Calculated properties

1. F in place of O in the a-HfO₂ stack between TiN(001) electrodes, with an added 5.2 O/nm², 3-fold Hf-coordinated site in a-HfO₂, 5.2 Å from the electrode's outermost plane at interface 1, 8.6×10¹³ cm⁻²: LAK (remark: one site in one model; the charge is unsure) formal charge state of the defect at the electrode's E_F 1 e